DFT results

According to r2SCAN ΔSCF on r2SCAN+rVV10 geometries, a Zr atom (bonded to 3 N and 5 C, and to O of the surface) of intact adsorbed ZrCp(NMe2)3 on amorphous InGaZnO4 with 6.9 OH groups/nm² (coverage 0.86 per nm²) (remark: its lab check passed, but had no case like this; one small patch, and a learned potential made the glass; the surface is metastable, as it has a lower form; its calibration, in a metal, may not carry over; at best metastable, as a reacted form is lower; less sure for a transition metal in a compound) has a Zr 3d5/2 core ionization energy (relative to the vacuum level of the surface with no adsorbate, calibrated using one experimental peak) of 186.54 eV.
According to r2SCAN+rVV10, the etch step (*O)2SiF2 + H2O(g) → (*O)SiF2(OH) + *OH (H2O breaking the Si-O back bond; once the site has reacted with 1 HF) on α-cristobalite SiO2(101) with 4.9 single Si-OH groups per nm² (1.63 nm² cell) (remark: this method missed its lab check on barriers; a higher saddle may lie on the way) has an activation barrier relative to the adsorbed state of 1.34 eV, an energy of the TS referenced to the separated reactants of 0.62 eV and a reverse barrier of 0.86 eV.
According to HSE06 on r2SCAN geometries, a Ga atom (bonded to 4 O and 1 H; to 5 O without the defect; 2.16 Å from the defect) at interstitial H (charge -1; as H on metal; nearest metals In at 1.8 Å, Ga at 2.2 Å, Zn at 2.3 Å, In at 3.1 Å and In at 3.3 Å) in non-crystalline In–Ga–Zn oxide with [In]:[Ga]:[Zn] = 3:1:2 (remark: such values missed their lab check; a learned potential made the glass; usually not the lowest form at this charge) has a C_Q (e²qQ/h) of ⁷¹Ga of 20.4 MHz.
At the scalar-relativistic CCSD(T) level, a neutral C atom interacting with a neutral Ag atom in vacuum (lowest electronic state found, classical scattering by the repulsive part of the potential, by centre-of-mass energy) (remark: not checked against measurements) shows a σMT(E = 100 eV) of 2.45 Å², a σMT(E = 300 eV) of 1.47 Å², a σMT(E = 1000 eV) of 0.720 Å² and a σMT(E = 3000 eV) of 0.315 Å².
According to ωB97M-V/SMD//B3LYP-D4, the aqueous cleavage of the Si-N bond of Si(NHSiH3)(NH2)2-NHSiH3 (a cluster model of silicon nitride) by HF (3 further explicit waters, etchant at 1 mol/L, associative path) (remark: this method missed its lab check) has a Gibbs free energy of the reactant complex relative to the separated reactants at 25 °C of 3.6 kJ mol⁻¹, a G(TS1) − G(separated reactants) for Si–F formation at 25 °C of 12.7 kJ mol⁻¹, a G(first intermediate, adduct) − G(separated reactants) at 25 °C of -46.7 kJ mol⁻¹, a ΔG of the second intermediate vs. separated reactants (adduct, 25 °C) of 21.4 kJ mol⁻¹, a Gibbs free energy change for forming the third intermediate (adduct) from the isolated reactants at 25 °C of -5.7 kJ mol⁻¹ and a relative free energy of the product complex (PC) at 25 °C, with the sum of the isolated reactants set to zero of -73.4 kJ mol⁻¹.
At the B3LYP-D4/C-PCM level, Zn–O bond scission in Zn(OH)(H2O)2–OGa(OH)2(H2O) by the HF2⁻ ion in water (cluster model of In-, Ga-, Zn- or Sn-based oxides like IGZO or ITO) (3 further explicit waters, etchant at 1 mol/L, a path on which the metal first binds the new group) (remark: this method missed its lab check; the metal has fewer neighbors than in many solids, so may react far more easily than its film; the metal may hold too few waters; ωB97M-V's barriers on metals are below measured ones; forms with a further bridge, which can be much lower, were left out) shows a rise in G at 25 °C evaluated between the same two points as the ωB97M-V barrier of 21.9 kJ mol⁻¹.
According to detailed balance with unit sticking on RPBE//rev-vdW-DF2, the BH2OH adsorbate on Ru(0001) (remark: the same calculation in rev-vdW-DF2 missed its lab check on binding energies) has a common logarithm of the desorption rate coefficient k_des in s⁻¹ at 200 °C of 2.9, a common logarithm of the desorption rate coefficient k_des in s⁻¹ at 300 °C of 5.4 and a common logarithm of the desorption rate coefficient k_des in s⁻¹ at 400 °C of 7.1.
At the HSE06 (partly with r2SCAN force constants) + T-matrix and Boltzmann transport level, a Fe_Al center in wurtzite aluminum nitride (P63mc) (charge +1, 4 unpaired electrons, no free-carrier scattering, averaged over directions) (remark: the same calculation in r2SCAN missed its lab check on dopants that give free carriers; the defect's scattering is probably a little low; leaves out scattering by the defect's spin or reorientation) shows a lattice thermal conductivity at 300 K for a defect concentration of 1 × 10¹⁷ cm⁻³ of 339 W/m·K, a κ_lat(300 K) at a defect concentration of 1×10¹⁸ cm⁻³ of 333 W/m·K, a κph (T = 300 K, n_def = 1 × 10¹⁹ cm⁻³) of 289 W/m·K, a phononic thermal conductivity at 300 K with 1 × 10²⁰ defects per cubic centimeter of 161 W/m·K and a lattice thermal conductivity at 300 K for a defect concentration of 1 × 10²¹ cm⁻³ of 56.3 W/m·K.